Simulation summary

Q: What does r²SCAN give for the neutral point defect Hg_Te (site 6 of 6) in CdHg5Te6 (P1) (periodic cell with 24 atoms)?
A: The mean outward NN displacement Δr around the defect is 0.030 angstrom and the max. displacement of host atoms is 0.337 angstrom.

Q: What does r²SCAN give for the neutral point defect Cu_Fe in FePtPdCu (I-4m2) (periodic cell with 32 atoms)?
A: The mean outward NN displacement Δr around the defect is -0.003 angstrom and the max. displacement of host atoms is 0.017 angstrom.

Task: estimate the r²SCAN result for a neutral Pd vacancy in MgPd2Cu (P4/mmm) (32-atom cell).
Answer: mean outward NN displacement Δr around the defect -0.027 angstrom and max. displacement of host atoms 0.132 angstrom

Q: What does r²SCAN give for the neutral point defect Nb_Fe (site 1 of 4) in Y3NbFe8 (Cm) (periodic cell with 36 atoms)?
A: The mean outward NN displacement Δr around the defect is 0.061 angstrom and the max. displacement of host atoms is 0.080 angstrom.

Task: estimate the r²SCAN result for the neutral point defect Te_Ti (site 1 of 2) in Ti3NTe (Cmcm) (periodic cell with 30 atoms).
Answer: mean outward NN displacement Δr around the defect 0.179 angstrom and max. displacement of host atoms 0.192 angstrom

Task: estimate the r²SCAN result for a neutral Rh-on-Zr antisite in Zr2TaRh (P4/mmm) (32-atom cell).
Answer: mean outward NN displacement Δr around the defect -0.019 angstrom and max. displacement of host atoms 0.281 angstrom

Task: estimate the r²SCAN result for a neutral As-on-Al antisite (site 1 of 7) in Al7P3As4 (R3m) (42-atom cell).
Answer: mean outward NN displacement Δr around the defect 0.143 angstrom and max. displacement of host atoms 0.213 angstrom

Task: estimate the r²SCAN result for the neutral point defect V_Ga (site 1 of 7) in Ga7BAs4Sb4 (P1) (periodic cell with 32 atoms).
Answer: mean outward NN displacement Δr around the defect -0.312 angstrom and max. displacement of host atoms 0.449 angstrom

Q: What does r²SCAN give for a neutral Al-on-Hf antisite (6-fold site) in Hf2Al2Si2C5 (R3m) (44-atom cell)?
A: The mean outward NN displacement Δr around the defect is -0.038 angstrom and the max. displacement of host atoms is 0.051 angstrom.

Task: estimate the r²SCAN result for a neutral Pt vacancy in PtAu (P4/nmm) (36-atom cell).
Answer: mean outward NN displacement Δr around the defect -0.056 angstrom and max. displacement of host atoms 0.094 angstrom

Task: estimate the r²SCAN result for the neutral point defect V_As in SnAs (tin monoarsenide) (I4mm) (periodic cell with 32 atoms).
Answer: mean outward NN displacement Δr around the defect -0.132 angstrom and max. displacement of host atoms 0.672 angstrom

Task: estimate the r²SCAN result for the neutral point defect V_In in Sc6ZnIn (P4/mmm) (periodic cell with 32 atoms).
Answer: mean outward NN displacement Δr around the defect -0.018 angstrom and max. displacement of host atoms 0.321 angstrom

Task: estimate the PBEsol result for a neutral Co-on-B antisite (site 2 of 8) in Co7NiB8 (Pm) (32-atom cell).
Answer: mean outward NN displacement Δr around the defect 0.128 angstrom and max. displacement of host atoms 0.203 angstrom

Q: What does r²SCAN give for a neutral Ge vacancy (site 9 of 11) in SnGe11 (Pm) (24-atom cell)?
A: The mean outward NN displacement Δr around the defect is -0.470 angstrom and the max. displacement of host atoms is 1.947 angstrom.

Q: What does r²SCAN give for the neutral point defect V_Pt (next to 6 Ag and 6 Pt) in Pt3Ag2 (R-3m) (periodic cell with 35 atoms)?
A: The mean outward NN displacement Δr around the defect is -0.033 angstrom and the max. displacement of host atoms is 0.072 angstrom.

Task: estimate the r²SCAN result for the neutral point defect As_Se in LiSeAsS (Pm) (periodic cell with 48 atoms).
Answer: mean outward NN displacement Δr around the defect -0.059 angstrom and max. displacement of host atoms 0.128 angstrom

Q: What does r²SCAN give for a neutral P vacancy (next to 3 Al and 1 Ga) in GaAl2P3 (P3m1) (24-atom cell)?
A: The mean outward NN displacement Δr around the defect is -0.122 angstrom and the max. displacement of host atoms is 0.425 angstrom.

Task: estimate the r²SCAN result for the neutral point defect Al_Rh in W2RhAl5 (P4/mmm) (periodic cell with 32 atoms).
Answer: mean outward NN displacement Δr around the defect -0.005 angstrom and max. displacement of host atoms 0.130 angstrom

Task: estimate the r²SCAN result for the neutral point defect W_Al (next to 9 Al and 3 W) in WAl5 (P-1) (periodic cell with 36 atoms).
Answer: mean outward NN displacement Δr around the defect -0.011 angstrom and max. displacement of host atoms 0.065 angstrom

Q: What does r²SCAN give for the neutral point defect V_Ta (next to 3 Al, 12 Cr and 1 Ta) in HfTa2Cr8Al (P3m1) (periodic cell with 36 atoms)?
A: The mean outward NN displacement Δr around the defect is -0.008 angstrom and the max. displacement of host atoms is 0.031 angstrom.

Q: What does r²SCAN give for the neutral point defect Sn_Te (7-fold site) in PdSnTe4 (P2/m) (periodic cell with 24 atoms)?
A: The mean outward NN displacement Δr around the defect is -0.039 angstrom and the max. displacement of host atoms is 0.119 angstrom.

Task: estimate the r²SCAN result for the neutral point defect V_Ir in SrMgIrGe2 (I-4m2) (periodic cell with 25 atoms).
Answer: mean outward NN displacement Δr around the defect 0.237 angstrom and max. displacement of host atoms 0.239 angstrom

Q: What does r2SCAN+D3(BJ) give for the neutral point defect V_S (next to 3 Hf) in HfPtS4 (P-3m1) (periodic cell with 24 atoms)?
A: The mean outward NN displacement Δr around the defect is 0.054 angstrom and the max. displacement of host atoms is 0.054 angstrom.

Q: What does r²SCAN give for the neutral point defect V_Ti in TiRh4Zn2Al (P4/mmm) (periodic cell with 32 atoms)?
A: The mean outward NN displacement Δr around the defect is -0.012 angstrom and the max. displacement of host atoms is 0.039 angstrom.